Nb3WMo4 in P4/mmm, #123, Ta at the Mo position (TaMo) (8-fold site), 12.5% Ta doping | PBEsol | average DOS within approximately ±0.4 eV of the Fermi level: 0.607 states/eV per atom
Mg2Ga5 in I4/mmm, #139, In at the Mg position (InMg), 1/12 substitution | N12 | average DOS within approximately ±0.4 eV of the Fermi level: 0.291 states/eV per atom